First-principles data

DFT-LDA gives MgLa2Zn4In3 [C222] a DOS within ~0.4 eV of EF of 0.414 states/eV per atom.
HSE gives Zn substituting for Al in Hf3AlN2 [P63/mmc] (1 in 8) an energy of substitution of 0.98 eV.
r2SCAN+rVV10 gives Pb substituting for In in SrAu2In [R-3m] (1 in 8) a DOS within ~0.4 eV of EF of 0.437 states/eV per atom.
CAM-B3LYP gives Ac4Mg2NNi2O11 [#6] (far configuration) (remark: doubtful: it includes the strain energy of another functional's geometry) a pair interaction energy E_int (negative values indicate attraction) of -2.018 eV.
HSE gives B-site Si (Si_B) in B2Li2S5 [#63] (on 1 of 8 sublattice sites) a unit-cell parameter a of 16.09 Å, a unit-cell edge length b of 6.585 Å, a lattice parameter c of 6.866 Å, a mean distance between the dopant and its 3 nearest neighbours of 2.109 Å and a relative change in volume per atom of 0.486 %.
HSE predicts that a (100) film of CaZn2GaSi (about 8 Å thick (on the ordered crystal's own axes), with Sr for the outermost Ca) (remark: doubtful) has a DOS within ~0.2 eV of EF of 0.233 states/eV per atom.
PET-MAD-S 1.6 (machine-learned potential) predicts that TiMoN [P4/nmm] has an elastic stiffness coefficient c44 of 110.3 GPa, an isotropic Poisson ratio (VRH) of 0.271, a polycrystalline P-wave velocity of 7.420 km/s, an isotropic aggregate VS of 4.160 km/s and a Debye characteristic temperature from elastic data of 606.5 K.
r2SCAN+D3(BJ) predicts that P-site As (As_P) in IrPTe [#29] (on 1 of 8 sublattice sites) has an energy of substitution of 0.34 eV.
GGA-PBEsol predicts that ordered Ga0.4Al0.6N [#44] has a hole effective mass (harmonic mean over directions) of 0.888 m_0, an isotropic shear modulus μ (Hill approximation) of 113.7 GPa, a Hill-averaged Young's modulus of 286.1 GPa, an isotropic Poisson ratio (VRH) of 0.258, a hardness (Vickers, empirical estimate) of 17.17 GPa and a polycrystalline P-wave velocity of 8.843 km/s.
r²SCAN gives neutral Cu on the S site (Cu_S) (next to 4 Sc) in CuS8Sc5 [#216] (28 atoms per supercell) a computed widest DOS gap near the Fermi level EF of 1.229 eV and a computed energy gap between occupied and unoccupied states of 0.000 eV.
GGA-PBEsol predicts that a (001) slab of HfSiTa (thickness ≈ 7 Å, indices referred to the ordered cell, Ti substituted for the outermost Hf) has a computed E_gap of 0.00 eV.
optB88-vdW gives Zr3NbN4 [R-3m] a DOS within ~0.2 eV of EF of 0.375 states/eV per atom.